DFT results

We ran PBE+D3(BJ) on AlAuI6K2 (P4/mmm) (6 GPa) and found that its density of states within about 0.2 eV of the Fermi level is 0.091 states/eV per atom.